[a dielectric-dependent hybrid+SOC] junction between LaAlO3 and LaxY1−xAlO3 (x = 0.5), coherently strained to (001)-oriented LaAlO3: valence band discontinuity ΔEv (positive if higher in LaAlO3) = 0.127 eV, theoretical Eg(LaAlO3) = 5.680 eV, theoretical Eg(La0.5Y0.5AlO3) = 6.616 eV
[r2SCAN+rVV10] Pd(001) bonded to GeO2(101) (rutile type): metal–substrate distance = 1.67 Å